Relaxed structures from a DFT study of these cases:
- S in place of one Si atom in the top plane of the Mo/Si-terminated tetragonal MoSi2(110) surface
- S in place of one Si atom 2.3 Å below the Mo/Si-terminated tetragonal MoSi2(110) surface
- S in place of one Si atom 4.5 Å below the Mo/Si-terminated tetragonal MoSi2(110) surface

They can include metastable forms, forms that only their symmetry keeps from distorting, and reference structures, such as a clean host or a free molecule. Many lattices were held, and may come from another functional. Learned potentials proposed many of the starting structures, and made any amorphous part.

A slab (18 Mo, 1 S and 35 Si atoms), relaxed in rev-vdW-DF2 with the first 18 atoms held:
54
Lattice="7.8727 0 0 -3.9298 6.8142 0 0 0 24.9" pbc="T T F"
Si -0.647 1.121 5.5
Mo 1.969 1.136 5.5
Si 4.585 1.15 5.5
Mo -1.965 3.407 5.5
Si 0.651 3.421 5.5
Si 3.292 3.393 5.5
Si -3.283 5.693 5.5
Si -0.642 5.664 5.5
Mo 1.974 5.678 5.5
Mo 0 0 7.773
Si 2.616 0.014 7.773
Si -1.318 2.286 7.773
Si 1.322 2.257 7.773
Mo 3.938 2.271 7.773
Si -2.612 4.529 7.773
Mo 0.004 4.543 7.773
Si 2.62 4.557 7.773
Si 1.327 6.8 7.773
Mo 1.967 1.135 10.032
Mo 5.907 3.406 10.032
Si -3.28 5.688 10.049
Mo 1.975 5.681 10.032
Si -0.649 1.125 10.054
Si 4.586 1.147 10.051
Si 0.653 3.418 10.052
Si 3.288 3.398 10.052
Si -0.645 5.669 10.053
Si 2.618 0.005 12.334
Si -1.314 2.28 12.336
Si 1.321 2.263 12.319
Mo 3.93 2.268 12.295
Mo 0.012 4.548 12.294
Si 5.257 4.535 12.316
Si 2.626 4.551 12.332
Mo -3.925 6.805 12.306
Si 1.321 6.806 12.316
Mo -1.94 3.382 14.503
Si -0.636 1.115 14.608
Mo 1.981 1.143 14.567
Si 4.602 1.16 14.598
Si 0.654 3.412 14.61
Si 3.317 3.426 14.619
Si -0.67 5.649 14.627
Mo 1.948 5.681 14.553
Si 4.594 5.657 14.653
Si 2.819 0.199 16.795
Mo 3.95 2.342 16.752
Si 6.555 2.271 16.791
Mo -0.035 4.573 16.783
Mo 3.954 6.767 16.774
Si 5.328 0.011 16.863
Si 1.316 2.318 16.854
Si 2.56 4.548 16.855
S -2.031 5.553 18.038

A slab (18 Mo, 1 S and 35 Si atoms), relaxed in rev-vdW-DF2 with the first 18 atoms held:
54
Lattice="7.8727 0 0 -3.9298 6.8142 0 0 0 24.9" pbc="T T F"
Si -0.647 1.121 5.5
Mo 1.969 1.136 5.5
Si 4.585 1.15 5.5
Mo -1.965 3.407 5.5
Si 0.651 3.421 5.5
Si 3.292 3.393 5.5
Si -3.283 5.693 5.5
Si -0.642 5.664 5.5
Mo 1.974 5.678 5.5
Mo 0 0 7.773
Si 2.616 0.014 7.773
Si -1.318 2.286 7.773
Si 1.322 2.257 7.773
Mo 3.938 2.271 7.773
Si -2.612 4.529 7.773
Mo 0.004 4.543 7.773
Si 2.62 4.557 7.773
Si 1.327 6.8 7.773
Si -0.65 1.127 10.046
Mo 1.97 1.136 10.038
Si 4.587 1.146 10.047
Mo -1.965 3.406 10.039
Si 0.653 3.418 10.047
Si 3.29 3.396 10.048
Si -0.645 5.667 10.048
Mo 1.973 5.678 10.038
Si -3.281 5.688 10.05
Mo 0 0 12.306
Si 2.621 0.007 12.318
Si -1.314 2.278 12.329
Si 1.32 2.267 12.321
Mo 3.944 2.273 12.306
Si -2.611 4.527 12.324
Mo -0.001 4.539 12.306
Si 2.623 4.549 12.318
Si 1.319 6.807 12.321
Mo 1.971 1.138 14.547
Mo 1.97 5.677 14.547
Si -0.639 1.108 14.616
Si 4.589 1.148 14.613
Mo -1.975 3.424 14.607
Si 0.65 3.417 14.613
Si 3.276 3.405 14.608
Si -3.282 5.691 14.56
Si -0.646 5.684 14.608
Mo 3.978 2.319 16.733
Mo -0.057 4.533 16.733
Mo -3.879 6.725 16.739
Si 2.67 0.105 16.921
Si -1.232 2.136 16.858
Si 1.358 2.225 16.866
Si 2.514 4.555 16.922
Si 1.336 6.753 16.866
S -2.55 4.42 16.994

A slab (18 Mo, 1 S and 35 Si atoms), relaxed in rev-vdW-DF2 with the first 18 atoms held:
54
Lattice="7.8727 0 0 -3.9298 6.8142 0 0 0 24.9" pbc="T T F"
Si -0.647 1.121 5.5
Mo 1.969 1.136 5.5
Si 4.585 1.15 5.5
Mo -1.965 3.407 5.5
Si 0.651 3.421 5.5
Si 3.292 3.393 5.5
Si -3.283 5.693 5.5
Si -0.642 5.664 5.5
Mo 1.974 5.678 5.5
Mo 0 0 7.773
Si 2.616 0.014 7.773
Si -1.318 2.286 7.773
Si 1.322 2.257 7.773
Mo 3.938 2.271 7.773
Si -2.612 4.529 7.773
Mo 0.004 4.543 7.773
Si 2.62 4.557 7.773
Si 1.327 6.8 7.773
Si -0.647 1.124 10.047
Mo 1.968 1.137 10.038
Si 4.588 1.147 10.044
Mo -1.962 3.406 10.045
Si 0.653 3.418 10.05
Si 3.29 3.395 10.047
Si -0.64 5.661 10.041
Mo 1.973 5.675 10.045
Si 4.591 5.689 10.044
Si 2.611 0.023 12.258
Si 5.261 0.001 12.315
Si -1.311 2.282 12.326
Si 1.325 2.254 12.329
Mo 3.941 2.267 12.315
Si 2.62 4.549 12.326
Si 5.246 4.532 12.315
Mo -0.001 4.553 12.335
Mo -3.927 6.81 12.315
Mo 1.994 1.094 14.562
Si 7.228 1.108 14.621
Si 4.631 1.192 14.625
Si 0.711 3.318 14.613
Mo -1.939 3.446 14.556
Si 3.303 3.384 14.621
S -0.611 5.61 14.614
Mo 1.927 5.676 14.556
Si 4.53 5.675 14.625
Mo -0.005 4.559 16.663
Mo 3.949 2.268 16.75
Mo 3.941 6.804 16.75
Si 1.335 2.236 16.897
Si -1.314 2.325 16.916
Si 5.26 4.509 16.933
Si 2.584 4.574 16.916
Si 1.345 6.791 16.933
Si 2.584 0.07 17.015

A slab (18 Mo, 1 S and 35 Si atoms), relaxed in rev-vdW-DF2 with the first 18 atoms held:
54
Lattice="7.8727 0 0 -3.9298 6.8142 0 0 0 24.9" pbc="T T F"
Si -0.647 1.121 5.5
Mo 1.969 1.136 5.5
Si 4.585 1.15 5.5
Mo -1.965 3.407 5.5
Si 0.651 3.421 5.5
Si 3.292 3.393 5.5
Si -3.283 5.693 5.5
Si -0.642 5.664 5.5
Mo 1.974 5.678 5.5
Mo 0 0 7.773
Si 2.616 0.014 7.773
Si -1.318 2.286 7.773
Si 1.322 2.257 7.773
Mo 3.938 2.271 7.773
Si -2.612 4.529 7.773
Mo 0.004 4.543 7.773
Si 2.62 4.557 7.773
Si 1.327 6.8 7.773
Si -0.639 1.134 10.037
Mo 1.969 1.13 10.048
Si 4.579 1.161 9.991
Mo -1.96 3.405 10.048
Si 0.656 3.42 10.046
Si -0.657 5.664 10.037
Si 4.588 5.688 10.046
Si 3.294 3.389 10.05
Mo 1.965 5.693 10.076
Mo 3.961 2.233 12.305
Si -1.267 2.323 12.326
Si 1.329 2.252 12.329
Si 2.678 4.456 12.335
Si 5.262 4.521 12.329
Mo 0.03 4.573 12.302
S 1.356 6.75 12.329
Si -1.372 6.803 12.326
Mo 3.904 6.807 12.302
Mo 1.963 5.697 14.506
Si -0.64 1.127 14.637
Mo 1.976 1.131 14.551
Si 0.655 3.421 14.629
Si 3.296 3.385 14.637
Mo 5.908 3.399 14.551
Si -0.651 5.661 14.637
Si 4.587 5.689 14.628
Si 4.578 1.162 14.683
Mo 0.015 4.541 16.747
Mo 3.939 6.804 16.747
Mo 3.934 2.279 16.779
Si 2.601 0.035 16.904
Si 1.329 2.229 16.904
Si -1.328 2.309 16.904
Si -2.591 4.509 16.903
Si 2.61 4.574 16.909
Si 1.344 6.77 16.908
